geikielite (MgO3Ti) [R-3], under uniaxial strain of -4.5% in the [0001] direction by DFT (PBEsol) → total energy per atom referenced to zero strain 15.80 meV atom⁻¹, uniaxial stress σ (positive in tension) -10.69 GPa
MgZnO2 [R3m], +2% biaxial strain in the (0001) plane, other dimensions held by DFT-LDA → total energy per atom referenced to zero strain 8.217 meV atom⁻¹, average in-plane stress (tensile positive) 6.479 GPa
OZn [F-43m], +0.8% (110) biaxial strain by DFT (r2SCAN) → total energy per atom referenced to zero strain 1.175 meV atom⁻¹, average in-plane stress (tensile positive) 1.834 GPa
AlAuZr [F-43m], (001) biaxial strain, ε∥ = +2%, ε⊥ = 0 by WC → total energy per atom referenced to zero strain 13.29 meV atom⁻¹, average in-plane stress (tensile positive) 5.214 GPa
wurtzite CdS [P63mc], +0.75% shear, axes [0001] and [1-100] by WC → total energy per atom referenced to zero strain 0.069 meV atom⁻¹, shear component of the stress tensor 0.112 GPa
α-P2Zn, +1.5% shear, axes [001] and [100] by MACE-MPA-0+D3(BJ) (machine-learned potential) → total energy per atom referenced to zero strain 0.416 meV atom⁻¹, shear component of the stress tensor 0.463 GPa
CaZn3SeTe3 [R3m], +1.6% biaxial strain in the (0001) plane, other dimensions held by MACE-MPA-0 (machine-learned potential) → total energy per atom referenced to zero strain 4.317 meV atom⁻¹, average in-plane stress (tensile positive) 1.328 GPa
Al2As3In5P4 [R3m], +0.8% (0001) biaxial strain by DFT (r2SCAN) → total energy per atom referenced to zero strain 1.454 meV atom⁻¹, average in-plane stress (tensile positive) 1.138 GPa
AlB3P2As2 [P3m1], +2% biaxial strain in the (0001) plane by HSEsol → total energy per atom referenced to zero strain 10.23 meV atom⁻¹, average in-plane stress (tensile positive) 5.673 GPa
Ti3Pt [Pm-3n], +4.5% shear strain between [001] and [110] by EAM (force field) → total energy per atom referenced to zero strain 1.466 meV atom⁻¹, shear component of the stress tensor 0.621 GPa
BiSb2ScSe2Te4 [Pm], +1% (010) biaxial strain by rVV10 → total energy per atom referenced to zero strain 1.198 meV atom⁻¹, average in-plane stress (tensile positive) 0.585 GPa
InVO4 [Cmcm], -1.6% uniaxial strain along [100] by DFT (r2SCAN) → total energy per atom referenced to zero strain 1.661 meV atom⁻¹, uniaxial stress σ (positive in tension) -2.433 GPa
Ga4HgSb4Te [R3m], under uniaxial strain of -1% in the [11-20] direction by PET-OMat-S (machine-learned potential) → total energy per atom referenced to zero strain 0.657 meV atom⁻¹, uniaxial stress σ (positive in tension) -0.662 GPa
Cu2GeS2Se [Imm2], +0.5% (001) biaxial strain by hybrid DFT (HSE06) → total energy per atom referenced to zero strain 0.278 meV atom⁻¹, average in-plane stress (tensile positive) 0.452 GPa
Cl4CsKPd [Pmmm], -1.5% (001) biaxial strain by BEEF-vdW → total energy per atom referenced to zero strain 1.673 meV atom⁻¹, average in-plane stress (tensile positive) -0.410 GPa
orthorhombic Sb2Se3, (100) biaxial strain, ε∥ = -3%, ε⊥ = 0 by rVV10 → total energy per atom referenced to zero strain 15.18 meV atom⁻¹, average in-plane stress (tensile positive) -3.050 GPa
ordered Ga0.75Al0.25P0.25As0.75 [Pmm2], (001) biaxial strain, ε∥ = +1.5%, ε⊥ = 0 by DFT (r2SCAN) → total energy per atom referenced to zero strain 5.323 meV atom⁻¹, average in-plane stress (tensile positive) 2.484 GPa
S3Zr [P21/m], -1.2% (001) biaxial strain by GFN1-xTB (tight binding) (remark: doubtful: it relaxed to a cell whose proportions differ from the given one's by over 8%) → total energy per atom referenced to zero strain 2.027 meV atom⁻¹, average in-plane stress (tensile positive) -1.459 GPa
Ba2Br2HgO2 [C2/m], under uniaxial strain of -1.2% in the [001] direction by SevenNet-l3i5+D3(BJ) (machine-learned potential) → total energy per atom referenced to zero strain 0.479 meV atom⁻¹, uniaxial stress σ (positive in tension) -0.479 GPa
HP-Bi2O3 [P31c], (10-10) biaxial strain, ε∥ = +1.6%, ε⊥ = 0 by DFT-LDA → total energy per atom referenced to zero strain 3.207 meV atom⁻¹, average in-plane stress (tensile positive) 1.962 GPa
rhombohedral S2W, +6.75% shear, axes [11-20] and [0001] by rVV10 → total energy per atom referenced to zero strain 3.757 meV atom⁻¹, shear component of the stress tensor 0.933 GPa
β-Cu2HgI4, +3% [001] uniaxial strain, lateral dimensions fixed by DFT-LDA → total energy per atom referenced to zero strain 2.357 meV atom⁻¹, uniaxial stress σ (positive in tension) 0.787 GPa
AlAs3GaIn [P3m1], under uniaxial strain of +1.5% in the [0001] direction by DFT (r2SCAN) → total energy per atom referenced to zero strain 2.114 meV atom⁻¹, uniaxial stress σ (positive in tension) 1.873 GPa
InAsS [P21/m], +1.6% uniaxial strain along [100] by DFT (PBEsol) → total energy per atom referenced to zero strain 1.031 meV atom⁻¹, uniaxial stress σ (positive in tension) 0.986 GPa